First-principles data

MACE-MPA-0 (machine-learned potential) gives BiInZr4 (space group Cmmm) (+3% isotropic strain within the (100) plane) a total energy per atom referenced to zero strain of 21.32 meV/atom and a mean in-plane stress (negative in compression) of 4.666 GPa.
MEAM (force field) gives Cu7Ni5 (space group P3m1) (+2.4% isotropic strain within the (0001) plane) a total energy per atom referenced to zero strain of 12.32 meV/atom and a mean in-plane stress (negative in compression) of 6.702 GPa.
HSE06 gives Sc2PdSi2 (space group C2/m) (+2.4% uniaxial strain along [001]) a total energy per atom referenced to zero strain of 5.123 meV/atom and a uniaxial normal stress (compression negative) of 3.944 GPa.
r2SCAN gives Pb7S3Se3Te (space group R3m) (+1% biaxial strain in the (0001) plane) a total energy per atom referenced to zero strain of 1.292 meV/atom and a mean in-plane stress (negative in compression) of 0.739 GPa.
PET-OMat-S (machine-learned potential) predicts that BFe3 (space group I-42m) (-3.6% biaxial strain in (100), no Poisson relaxation) has a total energy per atom referenced to zero strain of 29.08 meV/atom and a mean in-plane stress (negative in compression) of -15.72 GPa.
PET-OMat-S (machine-learned potential) predicts that TiTaNiCu2 (space group P4/nmm) (-1.2% biaxial strain in the (110) plane) has a total energy per atom referenced to zero strain of 4.065 meV/atom and a mean in-plane stress (negative in compression) of -3.959 GPa.
r2SCAN predicts that scheelite-type ScVO4 (space group I41/a) (-0.8% uniaxial strain along [110]) has a total energy per atom referenced to zero strain of 0.211 meV/atom and a uniaxial normal stress (compression negative) of -0.737 GPa.
SevenNet-l3i5+D3(BJ) (machine-learned potential) predicts that an atomically thin sheet of ordered BiOCl0.5Br0.5 (in-plane εxx = εyy = +2%) has a total energy per atom referenced to zero strain of 7.349 meV/atom and an average in-plane stress (tensile positive) of 2.232 N/m.
PBEsol predicts that Pb6SSeTe4 (space group Cm) (-3% biaxial strain in (100), no Poisson relaxation) has a total energy per atom referenced to zero strain of 26.53 meV/atom and a mean in-plane stress (negative in compression) of -4.917 GPa.
rev-vdW-DF2 predicts that Bi2O4Sr (space group C2/m) (-2% isotropic strain within the (100) plane) has a total energy per atom referenced to zero strain of 4.066 meV/atom and a mean in-plane stress (negative in compression) of -1.559 GPa.
r2SCAN predicts that ordered NaBa0.5Sr0.5BO3 (space group Cm) (+2% biaxial strain in (100), no Poisson relaxation) has a total energy per atom referenced to zero strain of 4.948 meV/atom and a mean in-plane stress (negative in compression) of 3.226 GPa.
PET-MAD-S 1.6 (machine-learned potential) gives Hf2N5NbTi2 (space group R-3m) (+2.4% isotropic strain within the (0001) plane) a total energy per atom referenced to zero strain of 13.03 meV/atom and a mean in-plane stress (negative in compression) of 8.144 GPa.
PET-OMAD-S (machine-learned potential) predicts that Ag2Bi2O4Se2Zr (space group I4/mmm) (+1.5% biaxial strain in (001), no Poisson relaxation) has a total energy per atom referenced to zero strain of 6.803 meV/atom and a mean in-plane stress (negative in compression) of 4.328 GPa.
PET-MAD-S 1.6 (machine-learned potential) gives Ag4Cl5Cu (space group R3m) (+0.8% isotropic strain within the (0001) plane) a total energy per atom referenced to zero strain of 0.220 meV/atom and a mean in-plane stress (negative in compression) of 0.188 GPa.
r2SCAN+D3(BJ) gives ordered GaI0.5Br0.5 (space group C2/m) (-2.4% isotropic strain within the (001) plane) a total energy per atom referenced to zero strain of 6.938 meV/atom and a mean in-plane stress (negative in compression) of -1.373 GPa.
r2SCAN predicts that Ag2CdGeTe4 (space group I-42m) (uniaxial [100] strain of -1.5%) has a total energy per atom referenced to zero strain of 0.577 meV/atom and a uniaxial normal stress (compression negative) of -0.362 GPa.
SevenNet-0 (machine-learned potential) gives FeCoPd4Ni5 (space group Cm) (+1.5% biaxial strain in the (001) plane) a total energy per atom referenced to zero strain of 2.703 meV/atom and a mean in-plane stress (negative in compression) of 2.028 GPa.
MACE-MPA-0 (machine-learned potential) predicts that FeLa2LiO6 (space group R-3) (-3% biaxial strain in (11-20), no Poisson relaxation) (remark: not the ground state) has a total energy per atom referenced to zero strain of 18.81 meV/atom and a mean in-plane stress (negative in compression) of -9.079 GPa.
GFN1-xTB (tight binding) gives Ga4AlInN6 (space group Cmmm) (+0.8% uniaxial strain along [001]) a total energy per atom referenced to zero strain of 0.456 meV/atom and a uniaxial normal stress (compression negative) of 1.476 GPa.
PBEsol predicts that Si5Ge6C (space group P3m1) (-0.75% uniaxial strain along [0001]) has a total energy per atom referenced to zero strain of 0.639 meV/atom and a uniaxial normal stress (compression negative) of -1.312 GPa.
PET-OMAD-S (machine-learned potential) predicts that La3Cu3Bi4 (space group I-43d) (+2% uniaxial strain along [110], other dimensions held) has a total energy per atom referenced to zero strain of 3.054 meV/atom and a uniaxial normal stress (compression negative) of 1.940 GPa.
r2SCAN+D4 gives C4H6N4O3S2 (space group P-1) (-1.5% isotropic strain within the (100) plane) a total energy per atom referenced to zero strain of 0.363 meV/atom and a mean in-plane stress (negative in compression) of -0.390 GPa.
r2SCAN gives MgO3Zn2 (space group I-4m2) (+2% isotropic strain within the (110) plane) a total energy per atom referenced to zero strain of 2.850 meV/atom and a mean in-plane stress (negative in compression) of 2.252 GPa.
r2SCAN predicts that Pb9Sb8S21 (space group C2/c) (+3.38% shear strain between [100] and [010]) has a total energy per atom referenced to zero strain of 1.985 meV/atom and a σ_shear of 0.696 GPa.